{"formula": "cubic In2O3", "case": "Zr_In–Mg_In complex, charge +1, spin 1/2, on the In site with 6 O at a mean 2.18 Å and the In site with 6 O at a mean 2.19 Å, about C1 symmetry, nucleus: In with 6 O at 2.12 to 2.29 Å, 2.29 Å from the atom with the most spin", "xc": "HSE", "e²Qq/h of ¹¹⁵In [MHz]": 185, "asymmetry of the EFG tensor": 0.52, "spin density integrated over the atom's Voronoi cell [electrons]": -0.005, "atomic s spin population ρs (PAW sphere) [electrons]": -0.002, "PAW-sphere p spin population of the atom [electrons]": -0.004, "d-orbital spin population in the atom's PAW sphere [electrons]": -0.001}